Crystal  Symmetry  Case  Functional  Remark  Result
β1-Ni<sub>3</sub>Si  -  -  r2SCAN+rVV10//rev-vdW-DF2  not checked against measurements  Gibbs formation energy at 200 °C, harmonic phonons -0.452 eV atom⁻¹; Gibbs formation energy at 300 °C, harmonic phonons -0.453 eV atom⁻¹; Gibbs formation energy at 400 °C, harmonic phonons -0.455 eV atom⁻¹
RhSi  #62  point defect B<sub>i</sub>, most stable position, B coordination: 4 Si + 5 Rh  r2SCAN meta-GGA  -  d<sub>min</sub>(B-Si) 2.13 angstrom; d<sub>min</sub>(B-Rh) 2.15 angstrom; B offset from the nearest ideal Si position 2.01 angstrom
a-In–Ga–Zn–O with cation ratio In:Ga:Zn = 1:3:6  -  O atom (bonded to 1 Ga and 2 Zn; 2.67 Å from the defect) at interstitial H (charge -1; as H on metal; nearest metals Zn at 1.6 Å, Ga at 2.4 Å, Zn at 2.8 Å, Zn at 2.9 Å and Zn at 3.0 Å)  LAK on r2SCAN geometries  such values missed their lab check; a learned potential made the glass; usually not the lowest form at this charge  ¹⁷O quadrupole coupling C_Q (eQV_zz/h) 4.21 MHz
α-cristobalite SiO2(101) with 4.9 single silanols per nm²  -  band of the bend of OH bonded to Si (the 2nd highest in wavenumber of 3 such; one mode per cell) at the reacting site after the step O-H* + Si(nPr)(OMe)3 → O-Si(nPr)(OMe)2* + MeOH, 1.6 nm² cell  DFT (PBEsol)  such values missed their lab check in r2SCAN+rVV10; the product may have lower forms  harmonic frequency 1025 cm⁻¹
gas-phase ion-pair formation e⁻ + SiCl3(Me-amd) → SiCl2(Me-amd)⁺ + Cl⁻ + e⁻  -  Me-amd: N,N'-dimethylacetamidinato  B2GP-PLYP-D3(BJ)//ωB97X-D3(BJ)  not checked against measurements  thermodynamic threshold energy at 0 K 5.87 eV
gaseous MoMe2  -  name: dimethylmolybdenum  r2SCAN-D4//ωB97X-D3(BJ)  not checked against measurements  vertical ionisation energy (VIE) 7.61 eV; adiabatic ionization energy (AIE) 7.53 eV; vertical electron affinity EA_v 0.26 eV
gas-phase dissociative ionization e⁻ + WOCl4(NHMe2) → WOCl3(NHMe2) + Cl⁺ + 2 e⁻  -  -  PBE0-D3(BJ)//ωB97X-D3(BJ)  not checked against measurements  thermodynamic threshold energy at 0 K 15.31 eV
beta-Si<sub>3</sub>N<sub>4</sub>  -  point defect Si<sub>i</sub>, charge +3, spin 1/2, about Cs symmetry, nucleus: Si with 4 N at 1.64 to 1.81 Å and 2 Si at 2.44 to 2.46 Å, part of the defect, 2.46 Å from the atom with the most spin  HSE06 hybrid DFT  -  local spin population from Voronoi analysis 0.004 electrons; N<sub>d</sub>↑ − N<sub>d</sub>↓ in the atom's PAW sphere 0.002 electrons